Computed values

| Crystal | Space group | Case | Theory | Remark | Result |
|---|---|---|---|---|---|
| As2 Ni1 O4 | P42/mbc, #135 | - | GGA-PBEsol | - | largest local magnetic moment (spin contribution) 1.549 μ_B |
| Cr1 Fe2 Li3 O6 | C2/m, #12 | - | r²SCAN | - | largest local magnetic moment (spin contribution) 4.090 μ_B |
| Mn1 Se2 Zn1 | C2/m, #12 | -2% biaxial strain in the (001) plane | GGA-PBEsol | - | largest local magnetic moment (spin contribution) 3.978 μ_B; total energy per atom referenced to zero strain 6.178 meV/atom; average in-plane stress (tensile positive) -2.510 GPa |
| Co1 Gd2 Ni2 Si6 | P2/m, #10 | - | PBE+U | - | largest local magnetic moment (spin contribution) 6.920 μ_B |
| Mn3 O6 Te1 | R-3, #148 | -1.5% biaxial strain in the (11-20) plane | LDA+U | not the ground state | largest local magnetic moment (spin contribution) 4.496 μ_B |
| Cd1 Fe1 Nb1 O5 | C2/c, #15 | - | PBE+U | - | largest local magnetic moment (spin contribution) 4.220 μ_B |
| Cu2 Eu1 Zn3 | Pnma, #62 | - | PBE+U | - | largest local magnetic moment (spin contribution) 6.750 μ_B |
| Gd1 In1 Li2 | Fm-3m, #225 | - | GGA-PBEsol | - | largest local magnetic moment (spin contribution) 7.003 μ_B |